Simulation summary

a-HfO₂ with an OH site density of 6.7 sites/nm², HfI4 adsorbed on a full inhibitor layer of (dimethylamino)trimethylsilane (bound by SiMe3(NMe2) + H* → SiC3H9* + C2H7N; 2.5 per nm²), less one molecule per cell,, 1.19 nm² cell | transition-state theory on ωB97M-V//r²SCAN+rVV10 (remark: not checked against measurements; it binds more strongly between the inhibitors; one patch of a glass that a learned potential made; with estimated vibrations) | base-10 logarithm of the rate constant for desorption of the intact molecule in s⁻¹ at 150 °C -4.1 | base-10 logarithm of the rate constant for desorption of the intact molecule in s⁻¹ at 250 °C 0.2 | base-10 logarithm of the rate constant for desorption of the intact molecule in s⁻¹ at 350 °C 3.2
bare Cu(111), (ethylcyclopentadienyl)(pyrrolyl)ruthenium adsorbed on a full inhibitor layer of aniline (bound by aniline → C6H6N* + ½ H2; 5.4 per nm²), less one molecule per cell,, 1.48 nm² cell | transition-state theory on r²SCAN+rVV10 (remark: not checked against measurements; with estimated vibrations) | base-10 logarithm of the rate constant for desorption of the intact molecule in s⁻¹ at 150 °C 12.2